short-circuit capacitor model of (001) ZrO2 in the monoclinic P21/c structure, contacted on both sides by RuO2(100) with O termination, 8 cation planes thick, clamped to the polar phase's lattice, twofold axis a along the polar phase's long axis, rutile RuO2 strained to fit the film, abrupt single-domain model by r2SCAN+rVV10 (remark: not checked against measurements) -> second in-plane principal strain ε2 of the electrode lattice-matched to the film (tension positive) -3.5 %, principal strain ε_max of the electrode constrained to the film lattice (negative if compressive) -0.8 %
(001)-oriented ferroelectric Hf0.5Zr0.5O2 film (Pca2_1) sandwiched between short-circuited TaC(001) electrodes, tFE = 8 cation layers, ordered cations, B1-TaC strained to the FE lattice, abrupt monodomain model, P vs. cubic fluorite by r2SCAN+rVV10 (remark: not checked against measurements) -> second in-plane principal strain ε2 of the electrode lattice-matched to the film (tension positive) 1.1 %, principal strain ε_max of the electrode constrained to the film lattice (negative if compressive) 5.3 %
(0001) slab of GaN in the wurtzite structure between the LaO faces of shorted LaNiO3(001) electrodes, film of 8 cation planes, electrodes of cubic perovskite LaNiO3 strained to match it, single polarization domain by r2SCAN+rVV10 (remark: not checked against measurements) -> second in-plane principal strain ε2 of the electrode lattice-matched to the film (tension positive) -1.2 %, principal strain ε_max of the electrode constrained to the film lattice (negative if compressive) 2.7 %